Calculated properties

1. ordered ZrGe$_{0.5}$Si$_{1.5}$ (space group #20): r²SCAN mass density 5.54 g cm⁻³, energy above the convex hull of competing phases 135 meV atom⁻¹, cohesive energy 5.40 eV per atom, density of states at the Fermi level 0.32 per eV per atom